DFT results

bare rutile-phase TiO₂(110) slab, top Ti atom (originally bonded to 5 O) carrying 2 OCH3 (the surface has 2 H on its O atoms), 1.15 nm² surface cell / r2SCAN+rVV10 (remark: a state may be metastable; sensitive to the slab's thickness) / Ti Bader charge 2.32 e / sum of the Bader charges of the ligands -1.07 e / outward displacement Δz of the titanium atom 0.43 Å / shortest bond length between the Ti atom and the surface 1.86 Å / CN of Ti to the surface (remaining bonds, excluding ligands) 4
cubic Y2O3 (Ia-3), interstitial Ti / DFT-r2SCAN (remark: may be far off, from a poor partition) / QTAIM charge of the Ti atom with the defect in the +4 charge state 2.12 e / QTAIM charge of the Ti atom with the defect in the +3 charge state 1.90 e / QTAIM charge of the Ti atom with the defect in the +2 charge state 1.54 e / QTAIM charge of the Ti atom with the defect in the +1 charge state 1.10 e